First-principles data

We ran r2SCAN+D3(BJ) on the Bi$_{\mathrm{Se}}$ defect (site 1 of 5) in ordered Mg$_{0.4}$Cd$_{0.6}$Se in Cm, no. 8 (substituted fraction x = 1/15) and found that its net spin moment of the cell is 1 μB and its largest spin moment on one atom is 0.290 μB.
We ran GGA-PBEsol on the neutral Vac$_{\mathrm{O}}$ defect (next to 1 U) in a sheet of UB$_{2}$O$_{6}$ (uranyl metaborate) (simulation box of 27 atoms) (remark: doubtful) and found that its net spin moment of the cell is 2 μB and its largest spin moment on one atom is 1.099 μB.
We ran MS1 on a neutral Ga-on-Te antisite (site 2 of 3) in Ga4Se3Te3 in Cm (30-atom cell) (remark: doubtful) and found that its net spin moment of the cell is 0.332 μB and its largest spin moment on one atom is 0.035 μB.
When the Re$_{\mathrm{Pb}}$ defect in β-lead(II) oxide in Pbcm, no. 57 (substituted fraction x = 1/16) is calculated with r2SCAN+rVV10, the net spin moment of the cell is 1 μB and the largest spin moment on one atom is 0.067 μB.
When the Sn$_{\mathrm{As}}$ defect (site 2 of 2) in ordered InAs$_{0.75}$Sb$_{0.25}$ in P$\bar{4}$m2, no. 115 (substituted fraction x = 1/12) is calculated with BLYP (remark: doubtful), the net spin moment of the cell is 0.479 μB and the largest spin moment on one atom is 0.124 μB.
We ran r2SCAN+rVV10 on the Sn$_{\mathrm{Ga}}$ defect in GaNbO$_{4}$ (gallium niobate) in C2/m, no. 12 (substituted fraction x = 1/6) and found that its net spin moment of the cell is 1 μB and its largest spin moment on one atom is 0.214 μB.
When Bi substituting for Mn in FrMnCl3 in P63/mmc (1 in 6) is calculated with r²SCAN, the net spin moment of the cell is 24 μB and the largest spin moment on one atom is 4.515 μB.
We ran r²SCAN on a neutral O vacancy (next to 1 Cr and 2 Pd) in a sheet of CrPd2O6 (27-atom cell) and found that its net spin moment of the cell is 6 μB and its largest spin moment on one atom is 2.056 μB.
When the Pb$_{\mathrm{In}}$ defect (site 2 of 7) in In$_{7}$GaSe$_{6}$S$_{2}$ in P3m1, no. 156 (substituted fraction x = 1/21) is calculated with mTASK, the net spin moment of the cell is 1 μB and the largest spin moment on one atom is 0.190 μB.
When Fe substituting for V (10-fold site) in SrV3O7 in Pmmn (16.7% Fe) is calculated with GGA-PBEsol (remark: doubtful: the moment doesn't fit the electron count, so bands are partly filled on this k-mesh), the net spin moment of the cell is 7.5 μB and the largest spin moment on one atom is 3.323 μB.
When the Ga$_{\mathrm{Ge}}$ defect in Sr$_{3}$HfGe$_{2}$O$_{9}$ in P$\bar{3}$m1, no. 164 (substituted fraction x = 1/6) is calculated with r2SCAN+D3(BJ)-ATM (remark: doubtful), the net spin moment of the cell is 1 μB.
We ran r²SCAN on the Pb$_{\mathrm{Al}}$ defect in GaAl$_{2}$P$_{2}$As in I$\bar{4}$m2, no. 119 (Pb doping level: 10%) and found that its net spin moment of the cell is 1 μB and its largest spin moment on one atom is 0.136 μB.
When O-site N (NO) (site 4 of 4) in LaTiP2O8 in No. 5 (1 of 32 replaced) is calculated with GGA-PBEsol, the net spin moment of the cell is 3 μB and the largest spin moment on one atom is 0.657 μB.
We ran rSCAN on a neutral Ti-on-Pb antisite (site 1 of 3) in Pb3Hf2TiO9 in P3m1 (30-atom cell) and found that its net spin moment of the cell is 2 μB and its largest spin moment on one atom is 1.443 μB.
When the Cl$_{\mathrm{Se}}$ defect (next to 1 Mn and 2 P) in MnPSe$_{4}$ in C2/m, no. 12 (substituted fraction x = 1/24) is calculated with HSE, the net spin moment of the cell is 14.41 μB and the largest spin moment on one atom is 3.613 μB.
When the Nb$_{\mathrm{Sb}}$ defect in tellurantimony (antimony(III) telluride) (substituted fraction x = 1/14) is calculated with rVV10, the net spin moment of the cell is 1.938 μB and the largest spin moment on one atom is 1.294 μB.
When the Fe$_{\mathrm{Ni}}$ defect (site 1 of 2) in CaNi$_{4}$O$_{8}$ in R$\bar{3}$m, no. 166 (substituted fraction x = 1/8) is calculated with r²SCAN, the net spin moment of the cell is 7.974 μB and the largest spin moment on one atom is 4.056 μB.
When the Co$_{\mathrm{Ge}}$ defect in monoclinic indium germanate (substituted fraction x = 1/8) is calculated with rVV10, the net spin moment of the cell is 5.001 μB and the largest spin moment on one atom is 3.027 μB.
When the neutral Ti$_{\mathrm{S}}$ defect (4-fold site) in a sheet of TiS$_{3}$ (titanium trisulfide) (simulation box of 32 atoms) is calculated with r²SCAN, the net spin moment of the cell is 2 μB and the largest spin moment on one atom is 0.670 μB.
When the Sn$_{\mathrm{Ga}}$ defect in GaVO$_{4}$ (gallium vanadate) in Cmcm, no. 63 (substituted fraction x = 1/6) is calculated with WC, the net spin moment of the cell is 0.999 μB and the largest spin moment on one atom is 0.193 μB.
When the Mn$_{\mathrm{Pt}}$ defect in TiPtSi in Pnma, no. 62 (substituted fraction x = 1/8) is calculated with r²SCAN, the net spin moment of the cell is 3.063 μB and the largest spin moment on one atom is 3.051 μB.
We ran r²SCAN on Nb substituting for In in In2Si2O7 in C2/m (1 in 6) and found that its net spin moment of the cell is 1.925 μB and its largest spin moment on one atom is 1.432 μB.
We ran HSEsol on Bi substituting for Se (site 2 of 3) in HfPt2S3Se3 in P3m1 (1 in 12) (remark: doubtful) and found that its net spin moment of the cell is 0.002 μB and its largest spin moment on one atom is 0.002 μB.
We ran r²SCAN on Lu$_{2}$V$_{2}$SeO$_{7}$ in P1, no. 1 (near configuration) and found that its net spin moment of the cell is 2 μB and its largest spin moment on one atom is 0.766 μB.